First-principles data

* Ta<sub>4</sub>RuNi in I422: MACE-MPA-0 (machine-learned potential) bulk modulus 230 GPa
* Sr6Ca5La3 in Pm: WC formation energy 0.08 eV per atom
* ScZnInO<sub>4</sub>(11-20) surface in R3m, film 5.1 angstroms in thickness: r²SCAN theoretical band gap 2.21 eV
* Ta<sub>2</sub>NbC<sub>3</sub>(010) surface in Immm, film 9.0 angstroms in thickness: PBE+rVV10L density of states within about 0.2 eV of the Fermi level 0.298 states/eV per atom
* ScHfCu2 in P4/mmm, (110) surface, 9.0 Å film: GGA-PBE (remark: doubtful: it includes the strain energy of another functional's geometry) surface energy 1.44 J/m²
* ordered Ta<sub>0.5</sub>Nb<sub>0.5</sub>Ru(110) surface in P4/mmm, film 6.4 angstroms in thickness: GGA-PBEsol work function 4.69 eV
* CuI in P3m1, sheet, 3-layer slab: PBE+D3(BJ) electron effective mass 0.28 electron masses
* NbWS<sub>4</sub> in P-6m2, tantalum incorporated on the niobium sublattice, site fraction 1/4: LDA (remark: doubtful: it includes the strain energy of another functional's geometry) substitution energy -0.07 eV
* NbVO<sub>5</sub>(010) surface in Cm, film 5.5 angstroms in thickness: PBE0+D3(BJ)-ATM electron affinity 3.97 eV
* Sn2Ge2Te3Se in Cm: r²SCAN density 5.967 g/cm³, mean distance to the nearest neighbour 2.849 Å, lattice constant a 15.13 Å, lattice constant b 4.269 Å, lattice constant c 7.373 Å, β of the conventional cell 99.14 °
* Ac in Fm-3m: r²SCAN lattice constant a 5.702 Å, density 8.134 g/cm³, mean distance to the nearest neighbour 4.032 Å, mean distance from Ac to its 12 nearest neighbours 4.032 Å; vs measured: Ac (fcc, Fm-3m): density = 10.1 g/cm³
* TiNbC<sub>2</sub> in P2/m: GGA-PBEsol formation energy -0.82 eV per atom